InSn₃ (100) surface [#139], 7.0 Å film | HISS (remark: doubtful: it includes the strain energy of another functional's geometry) | E_surf 0.39 J m⁻²
TlOCl [Pmmn], sheet, 1 layer | rVV10 | energy of cleavage 0.27 J m⁻²
Cu₂GaInPt₄ [#139] | PET-OMat-S (machine-learned potential) | formation enthalpy -0.40 eV atom⁻¹
P₂RuSc₆ [#157], neutral Ru antisite on the P site (Ru_P), 27-atom cell, from the pure elements | HSE06 (remark: doubtful: it includes the strain energy of another functional's geometry) | defect formation enthalpy ΔHf 1.96 eV
NiSi₂Y₆ [#189] | HSE06 | volume per atom 24.9 Å3/atom
Cd₆S₅Se [#8] | PET-OMAD-S (machine-learned potential) | volume per atom 25.3 Å3/atom
Ge₃Nb₃Ti₂ [#193], Mo-for-Ti substitution (Mo_Ti), 1 in 8 | r²SCAN (remark: doubtful: the cells may differ in a second way, such as a distortion that only some of them made, so their differences needn't come from the stated change) | density of states within about 0.4 eV of the Fermi energy 0.787 states/eV per atom
Al₅Co₂ [#194], Cd-for-Al substitution (Cd_Al) (next to 10 Al and 3 Co), 1 in 20 | HSE06 | substitutional energy 1.34 eV
CdCsCuS₂ [#67] | LDA | volume per atom 24.9 Å3/atom
Al₃Hf₁₂Ti [#123], neutral Hf monovacancy (V_Hf) (site 5 of 5), 32-atom cell | r²SCAN | mean outward displacement of first-shell atoms from the defect site -0.011 Å | greatest distance moved by any host atom 0.042 Å
IrTi₃Zr₂ [#166], W-for-Ti substitution (W_Ti), 1 in 12 | HSE06 | density of states within about 0.4 eV of the Fermi energy 0.873 states/eV per atom
CrPd8 [I4/mmm], (100) surface, 4.1 Å film | HSE06 (remark: not the ground state; doubtful: it includes the strain energy of another functional's geometry) | E_surf 1.52 J m⁻²